crystal	symmetry	theory	L*	CIELAB a* (+ red, − green)	CIELAB yellow-blue coordinate b*	C*
antiperovskite Fe3SnN	Pm-3m	r²SCAN	78	-3	-3	5
TaMoPt2	I4/mmm	r²SCAN	82	0.00	1	1
ScPt4ZnGa2	P4/mmm	r²SCAN	76	0.00	3	3
VIr	Cmmm	r²SCAN	83	-1	-1	1
MgPdAl	Pnma	r²SCAN	86	-5	18	19
NiHg4	Im-3m	r²SCAN	80	3	1	3
Sc2TiNi9	P4/mmm	r²SCAN	84	2	3	3
Sr2AuGa7	P-4m2	r²SCAN	81	0.00	1	1
SrAg4Ge2	Cmmm	r²SCAN	78	-1	2	2
Ca2AgZn3	Cm	r²SCAN	87	-3	5	5
inverse Heusler Mn2NiGe	-	r²SCAN	72	2	-4	5
YIr2Sn2	P4/nmm	r²SCAN	75	-1	6	6
Hf2NbC2	C2/c	r²SCAN	71	4	1	4
hexagonal dinickel silicide	-	r²SCAN	74	2	9	9
Ba3Ir4Si16	I4/mmm	r²SCAN	75	-1	6	6
Pd5ZnAl4	P4/mmm	r²SCAN	83	7	47	48
Sc2Mn3Ni	P6_3/mmc	r²SCAN	78	2	2	3
YCoBC	P4/nmm	r²SCAN	74	3	-2	4
W2FeB2	Immm	r²SCAN	80	-1	6	6
Y2ScZnC	P4/mmm	r²SCAN	70	-4	-6	7
Sn5PTe4	Imm2	r²SCAN+rVV10	86	1	3	4
Sr2CaMg2	P4/mbm	r²SCAN	91	-1	10	10
La3Te2S2	C2/m	r²SCAN+rVV10	48	6	-14	15
Nb6PtAl	Pm-3	r²SCAN	84	1	1	1
Ba3Pt2	P-3m1	r²SCAN	61	-6	-13	14
Ag3AuTe2	Ibam	r²SCAN+rVV10	72	0.00	-2	2
Nb4Pd	C2/m	r²SCAN	85	1	4	4
Sc4Ni2PtAu	R-3m	r²SCAN	68	1	9	9
Y2ZnSnGe	Pmmn	r²SCAN	76	0.00	7	7
CaNi2H6	P6/mmm	r²SCAN	54	9	18	20
Ca2Au7Sn2	C2/m	r²SCAN	83	0.00	5	5
Mg4Pt15Sn	P4/mmm	r²SCAN	84	-2	0.00	2